transition-state theory on r2SCAN+rVV10 gives trimethoxy(phenyl)silane adsorbed on clean Mo(110) (1.12 nm² supercell, gas pressure 10 Pa) (remark: crowded by its periodic images) a log10 of the equilibrium fractional coverage by the intact molecule, ignoring reactions (250 °C) of 0.0.

transition-state theory on optB88-vdW//r2SCAN+rVV10 gives HfI4 adsorbed on a full inhibitor layer of bis(dimethylamino)dimethylsilane (bound by SiMe2(NMe2)2 → SiC4H12N* + C2H6N*; 1.3 per nm²) on clean W(110) (1.48 nm² supercell, gas pressure 10 Pa) (remark: not checked against measurements; it binds more strongly between the inhibitors; with estimated vibrations) a log10 of the equilibrium fractional coverage by the intact molecule, ignoring reactions (250 °C) of -8.3.

transition-state theory on r2SCAN+rVV10 predicts that tetrakis(ethylmethylamido)hafnium adsorbed on a full inhibitor layer of butanethiol (bound by BuSH → C4H9S* + ½ H2; 5.7 per nm²), less one molecule per cell, on clean Ru(0001) (1.57 nm² supercell, gas pressure 10 Pa) (remark: not checked against measurements; with estimated vibrations) has a log10 of the equilibrium fractional coverage by the intact molecule, ignoring reactions (250 °C) of -10.4.

transition-state theory on optB88-vdW//r2SCAN+rVV10 predicts that bis(ethylbenzene)molybdenum adsorbed on a full inhibitor layer of bis(dimethylamino)dimethylsilane (bound by SiMe2(NMe2)2 + H* → SiC4H12N* + C2H7N; 1.8 per nm²) on amorphous Al2O3 surface bearing 7.2 OH groups per nm² (1.11 nm² supercell, gas pressure 10 Pa) (remark: not checked against measurements; crowded by its periodic images; one patch of a glass that a learned potential made; the slab has a lower form; with estimated vibrations) has a log10 of the equilibrium fractional coverage by the intact molecule, ignoring reactions (250 °C) of -5.1.